With r2SCAN, we obtain for monoclinic Au2 La6 N1 (P21/c) a density of states at the Fermi level of 0.85 per eV per atom.